| Compound | Symmetry | System | Functional | Remark | Result |
|---|---|---|---|---|---|
| surface reaction CF2C(OH)CHC(CF3)OH* → CF3C(O)CHC(CF2)OH* + H* over η2-CuAl(001) (Al/Cu termination, b < c < a setting) | - | - | r²SCAN+rVV10//rev-vdW-DF2 | the same calculation in rev-vdW-DF2 missed its lab check | activation barrier relative to the adsorbed reactant 0.71 eV; E_TS relative to the gas-phase reactant -1.82 eV |
| N2H4* → NH2NH* + H* on EtCp-precovered Ir(111) (1.9 EtCp/nm²) | - | simulation cell of 1.61 nm² in the surface plane | r²SCAN+rVV10//rev-vdW-DF2 | the same calculation in rev-vdW-DF2 missed its lab check on clean surfaces' barriers; the clean surface's cell may differ in width | ΔE_a,app (covered − clean), with gas-phase reference states 0.51 eV |
| alpha-cristobalite SiO2 (101) surface carrying 4.9 × 10¹⁴ single silanols/cm² | - | band of the rock of CH3 bonded to O (6 modes per cell) at the reacting site after the step Hf-O-H* + Ti(OMe)4 → Hf-O-Ti(OMe)3* + MeOH (earlier: HfCl4 binds at O-H and loses Cl as HCl, then H2O replaces the grafted group's Cl with OH, releasing HCl (three times)), lateral cell size 1.6 nm² | rev-vdW-DF2 | not checked against measurements; the product may have lower forms | IR band intensity per simulation cell (electric field along the surface normal) 62 km/mol |
| reaction of the OH⁻ anion with Hf(OH)3–OHf(OH)3 (model compound for HfO2) that cleaves the Hf–O linkage in water | - | microsolvated by 6 additional H2O, c(etchant) = 1 mol/L, bond hydrolysis | ωB97M-V/SMD//B3LYP-D4 | this method missed its lab check; includes the metal's uptake of water; the metal may hold too few waters; forms with a further bridge, which can be much lower, were left out | ΔE_elec of the reactant complex vs. separated reactants -250.8 kJ mol⁻¹; ZPE-uncorrected electronic energy of the Hf–O scission saddle point relative to the separated-reactant limit -200.6 kJ mol⁻¹; product complex (PC) electronic energy relative to infinitely separated reactants -218.6 kJ mol⁻¹ |
| diamond cubic Si | Fd-3m | Au on Si's site next to interstitial C, net spin 1 μB at charge 0 and 0 μB at charge -1 | HISS | the spin is unsure; the same atoms are lower as another defect; may be a broken-symmetry spin state; such barriers missed their lab check, and real ones can be far lower | activation barrier for capture of an electron at charge 0, Marcus model 0.80 eV |
| gaseous Ru(CO)2(tBu-dad)⁻ | - | anion of: dicarbonyl(1,4-di-tert-butyl-1,4-diazabutadiene)ruthenium | ωB97M-V//ωB97X-D3(BJ) | - | ground-state multiplicity 2 |
| a-InGaZnO (In:Ga:Zn = 1:1:2) | - | O atom (bonded to 1 In and 2 Ga; 3.23 Å from the defect) at an O vacancy (charge 0; the missing O was bonded to 1 In and 2 Zn; nearest metals Zn at 1.6 Å, Zn at 1.6 Å, In at 2.1 Å, Zn at 2.8 Å and In at 3.0 Å) | r²SCAN | not checked against measurements; a learned potential made the glass; with the core hole its sign may differ | O 1s binding energy shift in the initial-state approximation, relative to the O mean in the pristine film 0.22 eV; defect-induced initial-state shift in the O 1s binding energy of the same atom -0.01 eV |
| rutile (TiO2) | - | Re dopant on a Ti site, μ_tot(q = 0) = 3 μB, μ_tot(q = -1) = 4 μB | HSE06 | the spin is unsure; depends on the cell's size; such values missed their lab check | reorganization energy in charge state 0, from the optimized geometry of charge state -1 0.89 eV; dimensionless Huang–Rhys coupling constant S for the defect relaxing in charge state 0 from its charge -1 geometry 18; effective phonon energy at charge 0, 0/-1 configuration coordinate 41 meV; effective phonon energy at charge -1, 0/-1 configuration coordinate 38 meV |
| single O adatom on bare CoSi2(111), ending in a Si-Co-Si trilayer | - | - | transition-state theory on r²SCAN+rVV10 | this method missed its lab check on barriers | rate constant k_hop(25 °C) per path, easiest direction 8100 s⁻¹; rate constant k_hop(100 °C) per path, easiest direction 550000 s⁻¹; rate constant k_hop(250 °C) per path, easiest direction 6.8e+07 s⁻¹; rate constant k_hop(400 °C) per path, easiest direction 9.8e+08 s⁻¹ |
| RuF5* on Zn-precovered Ru(0001), 15.7 Zn nm⁻² | - | simulation cell of 1.02 nm² in the surface plane | rev-vdW-DF2 | an adsorbed state may be short-lived; it may split as it lands | smallest bond length between Ru of the adsorbate and Zn of the surface 2.40 Å; smallest bond length between F of the adsorbate and Zn of the surface 2.08 Å; longest ruthenium-fluorine bond length in the adsorbate 2.22 Å |
| zinc on the silicon site near the interface of a-SiO2 on a-InGaZnO4 | - | site in the amorphous SiO2 film, 2.1 Å off interface 2, CN = 4 (O) | HISS | one site in one model; includes a wider rearrangement of the stack; involves a charge at which the stack's own anions bond to each other; not converged with the cell's size; the same calculation in HSE06 missed its lab check | effective correlation energy U for defect charge q = 0 2.94 eV; effective correlation energy U for defect charge q = -1 -0.18 eV |
| baddeleyite-type HfO2 | - | Nb dopant on a Hf site adjacent to interstitial F, charge -2, spin 1, about C1 symmetry, nucleus: Nb with 7 O at 2.07 to 2.33 Å, part of the defect and with the most spin | DD-PBE0 on HSE06 geometries | transition-metal guests' couplings missed their lab check; much of the isotropic part may be the PAW potential's error; the PAW potential put a test molecule's isotropic part far off; the orbital term is left out, and may be large | isotropic HFCC of niobium-93 -225 MHz |
| bixbyite In2O3 | Ia-3 | Mo on In's site next to interstitial F, charge +1, spin 1/2, on the In site with 6 O at a mean 2.19 Å, about C1 symmetry, nucleus: In with 6 O at 2.11 to 2.27 Å, 3.39 Å from the atom with the most spin | DD-PBE0 on HSE06 geometries | - | e²Qq/h of ¹¹⁵In 122 MHz; Voronoi spin population of the atom 0.005 electrons |
| a single Au adatom at an A step (with a square microfacet) of Os(0001) | - | - | transition-state theory on RPBE with r²SCAN+rVV10's prefactor | the same calculation in r2SCAN+rVV10 missed its lab check on barriers; only a scale, as the barrier is under 3 kT | interlayer mass-transport rate per path, hopping mechanism, downward, at 25 °C 1.9e+11 s⁻¹; interlayer mass-transport rate per path, hopping mechanism, downward, at 100 °C 2.8e+11 s⁻¹; interlayer mass-transport rate per path, hopping mechanism, downward, at 250 °C 4.1e+11 s⁻¹; interlayer mass-transport rate per path, hopping mechanism, downward, at 400 °C 5.2e+11 s⁻¹ |
| wurtzite AlN | P63mc, hexagonal | Zr dopant on an Al site adjacent to a native N interstitial, charge +1, spin 1/2, about C1 symmetry, nucleus: Al with 4 N at 1.79 to 1.86 Å, 1.79 Å from the atom with the most spin | DD-PBE0 on HSE06 geometries | the isotropic part lacks core polarization | ²⁷Al isotropic hyperfine coupling constant -13.9 MHz; axial part b of the aluminum-27 hyperfine interaction (A∥ = A_iso + 2b) 1.38 MHz |
| a shorted capacitor of polar (Pca21) HfO2 (001) between Ti-ended TiN(111) electrodes | - | 8 cation planes thick, rock-salt TiN strained to fit the film, abrupt single-domain model, polarization counted from cubic fluorite, with 1/2 F added for each outermost cation at its top interface, polarized away from the top interface, at the interface that the polarization points away from | r²SCAN+rVV10 | not checked against measurements | Hf(film)–Ti(electrode) contacts per unit interface area 24.2 per nm²; shortest distance from a film hafnium atom to an electrode titanium atom 3.07 Å; average length of interfacial contacts between Hf atoms of the film and Ti atoms of the electrode 3.44 Å |